r²SCAN+rVV10 run on cubic CsPbCl3 (100)/orthorhombic AgCuS (010) junction finished: ideal work of separation = 0.47 J/m^2, closest atomic contact across the interface = 2.23 Å, dipole-induced potential shift at the interface = -1.55 eV
a dielectric-dependent hybrid with spin–orbit coupling run on β-Al1.25Ga0.75O3/β-Al0.5Ga1.5O3 on β-Al0.5Ga1.5O3(010) finished: conduction band step from the first layer to the second layer = -0.826 eV, theoretical band gap of the first layer = 6.528 eV, theoretical band gap of the second layer = 5.583 eV
r²SCAN+rVV10 run on rhombohedral Al2O3 (0001)/bcc Nb (111) junction (remark: this method missed its lab check) finished: out-of-plane ε∞ of the film = 3.09
r²SCAN+rVV10 run on tetragonal Hf3Si2 (111)/hexagonal GaN (10-10) junction finished: closest atomic contact across the interface = 2.12 Å, dipole-induced potential shift at the interface = -0.25 eV